gas-phase dissociative electron attachment e⁻ + GeH3(OSiMe3) → GeH2(OSiMe3)⁻ + H / ωB97M-V//ωB97X-D3(BJ) (remark: not checked against measurements) / minimum energy thermochemically required for the reaction at 0 K 1.49 eV
gallium nitride, Fe_i defect, charge +2, spin 2, about Cs symmetry, nucleus: Ga with 4 N at 1.89 to 2.06 Å and 1 Fe at 2.52 Å, 2.52 Å from the atom with the most spin, mean of 2 alike / DD-PBE0 on HSE06 geometries / Voronoi spin population of the atom -0.001 electrons
an interstitial N2 molecule in amorphous In-Zn oxide (In:Zn = 5:1), charge 0, as an N2 molecule, with N bonded to no metal, and N bonded to no metal / r2SCAN (remark: a learned potential made the glass) / internuclear separation of the bonded N–N pair 1.097 Å / ω_max of the defect (harmonic, host fixed) 2354 cm⁻¹ / average Bader effective charge of the N in question -0.07 e
a shorted capacitor of polar (Pca21) Hf0.5Zr0.5O2 (001) between W(001) electrodes, 8 cation planes thick, ordered alloy, bcc W strained to fit the film, abrupt single-domain model, polarization counted from cubic fluorite / PBEsol on r2SCAN+rVV10 geometries (remark: not checked against measurements; the electrode is strained by up to 5.2%) / E⊥ in the film (normal to the film plane, negative if opposing P) 1.1 MV/cm
CaNi2As2 in I4/mmm, r2SCAN structure / LAK + Boltzmann transport with a constant mean free path (remark: the same calculation in r2SCAN missed its lab check) / weak-field ordinary Hall coefficient at 295 K with the magnetic field along the a axis 1.65 ×10⁻¹⁰ m³/C / 295 K low-field ordinary Hall coefficient (B along c, electrons negative, holes positive) -0.325 ×10⁻¹⁰ m³/C / orientationally averaged weak-field ordinary Hall coefficient at 295 K 0.992 ×10⁻¹⁰ m³/C
the aqueous cleavage of the Si-O bond of SiF3-OSi(OH)3 (a cluster model of SiO2) by H2PO4⁻, 3 further explicit waters, etchant at 1 mol/L, associative path / ωB97M-V/C-PCM//B3LYP-D4 (remark: this method missed its lab check) / Gibbs free energy change from the separated reactants to the fourth intermediate (an adduct) at 25 °C -14.0 kJ mol⁻¹ / Gibbs energy at 25 °C of the fifth transition state, in which the silicon–oxygen bond breaks, measured from the separate reactants -1.1 kJ mol⁻¹ / Gibbs free energy of the product complex relative to the separated reactants at 25 °C -26.3 kJ mol⁻¹
uncovered (110) face of molybdenum, C atom (bonded to 3 H and N; one of 8 alike) of intact adsorbed Ti(NMe2)4, adsorption density 0.89 nm⁻² / r2SCAN ΔSCF on r2SCAN+rVV10 geometries (remark: its lab check passed, but had no case like this; the hole is probably overscreened in this small cell; a charge-transfer final state, so the main line may lie higher) / binding energy Eb of the carbon 1s level with respect to the Fermi energy after calibration to one experimental line 286.29 eV
reaction Si3H8* + Cl* → SiH3SiH2SiH2* + HCl* on Si-terminated ZrSi2(021) (axes c < a < b) / harmonic transition-state theory on RPBE//rev-vdW-DF2 (remark: probably too high; only an estimate, as no saddle converged; further bonds break past the saddle) / log10 of the reverse rate coefficient in s⁻¹ per surface site at 300 °C, for unit coverages of the reacting species 11.5